Computed values

Task: estimate the ωB97M(2) with measured sublimation enthalpies result for the reaction 1/2 [RhCl(PF3)2]2(g) + 1/6 SiH4(g) → Rh(s) + 2 PF3(g) + 1/6 SiCl2(g) + 2/3 HCl(g) (remark: the same calculation in ωB97M-V missed its lab check).
Answer: ΔH_r at 298 K 1.07 eV

Task: estimate the ωB97M-V/SMD//B3LYP-D4 with no outer waters result for aqueous [Ni(H2PO2)(H2O)5]⁺ (octahedral, triplet, ligand bound by 1 O; ligand, in any protonation state: hypophosphite).
Answer: Wiberg bond index between Ni and the ligand O atom 0.20, lowest Ni–O(H2O) WBI 0.15 and maximum Ni–OH₂ Wiberg bond index 0.17

Task: estimate the r2SCAN+rVV10 result for the band of the bend of SiH bonded to three Si (4 modes per cell) at the reacting site before the step SiH2Cl2(g) → SiHCl2* + H* (at two bonded surface atoms (bare Si and bare Si)) on otherwise hydrogen-covered silicon (110) face (1.3 nm² supercell).
Answer: harmonic wave number of the lowest-energy mode in the band 606 cm^-1 and harmonic vibrational frequency of the band's highest mode 650 cm^-1

Task: estimate the rev-vdW-DF2 with HSE06 band edges result for an interstitial Pd atom in cubic indium(III) phosphide [F4̄3m, No. 216] (atoms exchanged with reservoirs of the pure elements) (remark: a lower state may be missing; not checked against measurements).
Answer: defect formation enthalpy with the Fermi energy at midgap 0.84 eV and thermodynamically stable charge state at E_F = E_VBM + E_g/2 0.00 e

Q: What does r2SCAN+rVV10 give for the reaction OH* + PhCOOH → C7H5O2* + H2O (PhCOOH = benzoic acid) on methylated a-SiO₂ representing SiOCH, with surface densities of 2.8 nm⁻² for Si-CH₃ and 1.4 nm⁻² for OH (1.45 nm² surface unit cell) (remark: one patch of a glass that a learned potential made; the slab may have a lower form)?
A: The Bader net atomic charge of the reacting Si at the saddle point is 3.35 e and the Bader net atomic charge of the reacting H at the saddle point is 0.63 e.

Task: estimate the harmonic transition-state theory on r2SCAN+rVV10//rev-vdW-DF2 result for the dissociation of adsorbed CH₂CHC(O)CHCHCCH into adsorbed CHCHC(O)CHCHCCH and H on Mo(110) (remark: the same calculation in rev-vdW-DF2 missed its lab check on barriers).
Answer: log10 of the forward rate constant in s⁻¹ at 200 °C 7.4, log10 of the forward rate constant in s⁻¹ at 300 °C 8.3, log10 of the forward rate constant in s⁻¹ at 400 °C 9.0, base-10 logarithm of the per-site reverse rate constant in s⁻¹ at 300 °C and unit coverages 1.9 and base-10 logarithm of the reactive sticking coefficient at 300 °C 0.0

Q: What does r2SCAN meta-GGA give for a Zn atom (bonded to 4 O; 3.82 Å from the defect) at an O vacancy holding two H (charge 0; as two H on metals; the missing O was bonded to 2 In and 1 Ga; nearest metals Ga at 1.9 Å, In at 2.3 Å, In at 2.3 Å, In at 3.5 Å and Zn at 4.0 Å) in amorphous InGaZnO4 of low density (4.75 g/cm³) (remark: not checked against measurements; a learned potential made the glass; with the core hole its sign may differ)?
A: The initial-state chemical shift of the Zn 1s binding energy from its mean in the defect-free film is -0.46 eV and the defect-induced initial-state shift in the Zn 1s binding energy of the same atom is 0.07 eV.

Q: What does HSE06 on r2SCAN geometries give for an O atom (bonded to 1 In and 1 Ga; to 2 In and 1 Ga without the defect; 3.20 Å from the defect) at an O vacancy (charge 0; the missing O was bonded to 1 In and 2 Ga; nearest metals Ga at 1.5 Å, In at 1.7 Å, Ga at 2.9 Å, In at 3.0 Å and Zn at 3.2 Å) in a-InGaZnO (In:Ga:Zn = 4:2:3) (remark: such values missed their lab check; a learned potential made the glass)?
A: The NQCC C_Q for ¹⁷O is 5.39 MHz.